Computed values

Li2CuF4 [Pc] by r2SCAN → incompressibility 59 GPa
CaTaO2N (calcium tantalum oxynitride) [Pmc21] by r²SCAN+rVV10 → incompressibility 178 GPa
Sc10Ga3Sb3 [Amm2] by r2SCAN → incompressibility 80 GPa
WIr7 [Fm-3m] by r2SCAN → incompressibility 377 GPa
Zr2AsTe2 [R-3m] by r²SCAN+D4 → incompressibility 39 GPa
LiCdVO4 (lithium cadmium vanadate) [Cmcm] by r²SCAN+U → incompressibility 97 GPa
LiBaPb11 [C2/m] by r²SCAN+rVV10 → incompressibility 42 GPa
OsSb [P63/mmc] by r2SCAN → incompressibility 182 GPa
Ca3Cu3Ga8 [Immm] by r2SCAN → incompressibility 72 GPa
GaCrO3 [C2/c] by r²SCAN+U → incompressibility 192 GPa
Y3Ni7B2 [P63/mmc] by r2SCAN → incompressibility 147 GPa
Li2Cu3Ge [R-3m] by r²SCAN+rVV10 → incompressibility 86 GPa
HgInAsTe [R3m] by r²SCAN+rVV10 → incompressibility 50 GPa
CaLaGa [P63/mmc] by r2SCAN → incompressibility 42 GPa
LiIn2AsSe2 [I-4m2] by r²SCAN+rVV10 → incompressibility 42 GPa
enargite Cu3AsS4 by r2SCAN → incompressibility 82 GPa